SrZn2GaGe (Imm2) | DFT (PBEsol) | density of electronic states g(E) within roughly 0.2 eV on either side of the Fermi level: 0.217 states/eV per atom | isotropic shear modulus μ (Hill approximation): 39.90 GPa | E_Hill: 98.12 GPa | intraband plasma frequency ωp (isotropic average): 4.501 eV | ⟨ρλ⟩ (orientational average): 21.61 10⁻¹⁶ Ω m² | VRH Poisson's ratio: 0.229